Computed values

Compound; Symmetry; System; Functional; Remark; Result
rhombohedral K₂O (dipotassium oxide); No. 166; -; rev-vdW-DF2; -; "C11 34.26 GPa; C12 10.31 GPa; C13 2.94 GPa; C33 5.31 GPa; C44 0.15 GPa"
tetragonal Mo₂Rh₃; No. 139; -; PET-OMat-S (machine-learned potential); -; "C11 188.3 GPa; C12 367.6 GPa; C13 163.0 GPa; C33 366.2 GPa; C44 71.32 GPa"
tetragonal FeHf₂Si₂; No. 127; -; PET-OMat-S (machine-learned potential); -; "C11 -783.3 GPa; C12 1144 GPa; C13 112.8 GPa; C33 242.5 GPa; C44 120.8 GPa"
trigonal SbGaN₂; No. 164; with the lattice vectors of AlGaN₂; SevenNet-l3i5 (machine-learned potential); -; "C11 226.1 GPa; C12 212.3 GPa; C13 289.5 GPa; C33 440.8 GPa; C44 143.4 GPa"
tetragonal Ca₂TeSe₂; No. 139; -; MACE-MPA-0 (machine-learned potential); -; "C11 90.76 GPa; C12 25.08 GPa; C13 9.85 GPa; C33 75.96 GPa; C44 -37.86 GPa"
rhombohedral Ba₂TlSbO₆; No. 148; -; r2SCAN; doubtful: the cell is unstable against strain in DFT; "C11 163.6 GPa; C12 142.0 GPa; C13 85.89 GPa; C33 215.7 GPa; C44 34.15 GPa"
Cd2ZnGe2O7; P-421m; -; MACE-MPA-0 (machine-learned potential); -; "C11 69.99 GPa; C12 13.35 GPa; C13 4.09 GPa; C33 82.51 GPa; C44 -99.20 GPa"
rhombohedral CsTcI₆; No. 166; -; PET-MAD-S 1.6 (machine-learned potential); -; "C11 21.38 GPa; C12 11.21 GPa; C13 7.19 GPa; C33 22.52 GPa; C44 -2.67 GPa"
trigonal In₄NSb₃; No. 156; -; r2SCAN; doubtful: the cell is unstable against strain in DFT; "C11 23.05 GPa; C12 80.69 GPa; C13 33.31 GPa; C33 99.01 GPa; C44 16.98 GPa"
MnCo2PtNi4; P4/mmm; -; PBEsol; -; "C11 286.0 GPa; C12 187.8 GPa; C13 160.9 GPa; C33 310.6 GPa; C44 143.3 GPa; VRH Poisson's ratio 0.290"
hexagonal PbTe (lead(II) telluride); No. 194; wurtzite-type initial configuration; GFN1-xTB (tight binding); -; "C11 106.0 GPa; C12 110.3 GPa; C13 -7.70 GPa; C33 251.3 GPa; C44 9.95 GPa; total energy with respect to the NiAs structure type 135.7 meV/atom"
rhombohedral Ge₃ZnS₃Se; No. 160; -; PET-OMat-S (machine-learned potential); doubtful: it relaxed to a cell whose proportions differ from the given one's by over 8%; "C11 -9.37 GPa; C12 120.6 GPa; C13 12.94 GPa; C33 13.86 GPa; C44 -98.25 GPa"
tetragonal Cu₇Pb; No. 139; with the lattice vectors of Fe₇Pb; MACE-MPA-0 (machine-learned potential); -; "C11 194.3 GPa; C12 55.11 GPa; C13 131.1 GPa; C33 135.4 GPa"
tetragonal Pd₄SnSb; No. 99; -; r2SCAN; doubtful: the cell is unstable against strain in DFT; "C11 150.9 GPa; C12 127.6 GPa; C13 114.5 GPa; C33 218.9 GPa; C44 -74.85 GPa"
cubic SeF₆ (selenium hexafluoride); No. 229; under 6 GPa pressure; vdW-DF2; -; "C11 153.4 GPa; C12 14.62 GPa; C44 -7.75 GPa"
hexagonal KIBr₂; No. 194; -; WC; -; "C11 9.81 GPa; C12 7.09 GPa; C13 9.01 GPa; C33 22.01 GPa; C44 0.23 GPa"